## Ru(0001) (clean surface), (2,4-dimethylpentadienyl)(ethylcyclopentadienyl)ruthenium adsorbed, 1.01 nm² periodic slab model
RPBE//r²SCAN+rVV10 results
remark: not checked against measurements; crowded by its periodic images; the adsorbed molecule has a nearly broken bond
E_ads of the molecule (negative = bound): 0.59 eV

## W(110) (clean surface), MoCl5 adsorbed on a full inhibitor layer of butylphosphonic acid (bound by BuPO3H2 → PC4H10O3* + ½ H2; 5.4 per nm²), less one molecule per cell,, 1.48 nm² periodic slab model
rev-vdW-DF2//r²SCAN+rVV10 results
remark: not checked against measurements; the adsorbed precursor is ionized, so this holds only at about one per cell; the reference layer relaxed to a lower form
E_ads of the molecule (negative = bound): -2.11 eV